DFT results

Q: What does PET-OMat-S (machine-learned potential) give for MnFe2Co3Si6 (C2/m)?
A: The v_t (polycrystal) is 3.430 km s⁻¹ and the Debye temperature (elastic) is 521.0 K.

Task: estimate the PBEsol+SOC result for LiB (P6₃/mmc).
Answer: ΔH_f -0.13 eV per atom

Q: What does MACE-MPA-0 (machine-learned potential) give for AlGaLi₂Se₂S₂ (C2) (fixed Li₂InAlSe₂S₂ cell)?
A: The frequency of the lowest Γ-point optical mode (negative values denote imaginary frequencies) is 91.38 cm-1.

Q: What does LDA give for YSi₂ (I4/mmm)?
A: The near-Fermi-level density of states (DOS, window half-width ≈ 0.2 eV) is 0.390 states/eV per atom and the Fermi velocity averaged over the Fermi surface is 7.246 10⁵ m/s.

Q: What does r2SCAN+D3(BJ)-ATM give for SnSi₂O₆ (C2)?
A: The atomic volume is 13.7 Å^3/atom.

Q: What does PBEsol give for AlGa₃P₃Sb (R3m)?
A: The ΔH_f is -0.31 eV per atom.

Task: estimate the PBEsol result for NbMnFeSn (F-43m).
Answer: ΔH_f -0.14 eV per atom

Task: estimate the LDA (VWN) result for Heusler InPt₂Sc.
Answer: calculated bandgap 0.00 eV

Q: What does AM05+SOC give for Mg₂PbH₆ (P4/mmm)?
A: The calculated minimum vertical band gap is 1.969 eV.

Q: What does mBEEF give for In4GaAs4Sb (R3m)?
A: The ΔH_f is -0.28 eV per atom.

Task: estimate the LDA result for PtPdSi (F4̄3m).
Answer: frequency of the lowest Γ-point optical mode (negative values denote imaginary frequencies) 187.1 cm-1

Task: estimate the HISS result for AlCu₂Ti (Fm3̄m) (remark: without LO-TO splitting).
Answer: top zone-centre optical mode 300 cm-1